formula & symmetry & system & method & remark & substitution energy E$_{sub}$ [eV] \\
\hline
ZnSe (zinc monoselenide) & - & Ru$_{\mathrm{Zn}}$, 1 in 16 & PBEsol & - & 3.6 \\
orthorhombic La$_2$Pd$_3$IrSn$_4$ & C222, No. 21 & Ni$_{\mathrm{Pd}}$ (4-fold site), 1 in 9 & GAM & doubtful: it includes the strain energy of another functional's geometry & 0.6 \\
hexagonal SrCaNI & P$\bar{6}$m2, No. 187 & S$_{\mathrm{I}}$ (next to 6 Ca), 1 in 8 & SevenNet-0+D3(BJ) (machine-learned potential) & - & 0.3 \\
lonsdaleite germanium & - & Cu$_{\mathrm{Ge}}$, 1 in 48 & LDA & doubtful: it includes the strain energy of another functional's geometry & 1.3 \\
Ni2Ge & P63/mmc & Zn substituting for Ge, 1 in 12 & PBEsol & - & 0.3 \\
TiSi2 & P3212 & Bi substituting for Si, 1 in 18 & LDA & doubtful: it includes the strain energy of another functional's geometry & 2.0 \\
Pt2SSe2Te & Cm & P substituting for S (site 1 of 2), 1 in 6 & HSE06+D3(BJ) & doubtful: it includes the strain energy of another functional's geometry & 0.3 \\
orthorhombic Rb$_2$ZnPo$_2$ & Ibam, No. 72 & Ga$_{\mathrm{Zn}}$, 1 in 6 & optB88-vdW & doubtful: it includes the strain energy of another functional's geometry & 0.5 \\